{"formula": "BeO4S", "sg": "No. 152", "xc": "DFT-PBE", "calculated energy band gap [eV]": 6.67}
{"formula": "K2NiF4-type F4FeK2", "xc": "DFT-HSE06", "calculated energy band gap [eV]": 3.50}